crystal & case & functional & remark & electron capture barrier Eb (classical, CCD, initial charge state q = +2) [eV] & Marcus-theory energy barrier to electron capture, initial charge +2 [eV] \\
\hline
β-gallium oxide & vacancy–Hf defect pair (Vac_O–Hf_Ga), on the Ga site with 6 O neighbours at a mean 2.00 Å and the O site with 4 Ga neighbours at a mean 2.01 Å, net spin 1 μB at charge +2 and 0 μB at charge +1, in a metastable form at charge +2 and +1 & hybrid DFT (HSE06) & one charge is never the lowest (negative U); the pair isn't bound at some charges; such barriers missed their lab check, and real ones can be far lower & 0.13 & 0.10 \\